WVN (R3m) | DFT (LDA) | formation energy: -0.9 eV per atom
ZrTi2C3 (I4/mmm) | DFT-r2SCAN | volume: 11 Å³ per atom
Y4PS3 (Pm-3m) | DFT (LDA) | transverse speed of sound in a polycrystal: 3.540 km/s | elastic Debye temperature: 430.2 K
In2AlN3 (I-4m2), +1.2% uniaxial strain along [001] | DFT-PBEsol | calculated band gap: 0.4 eV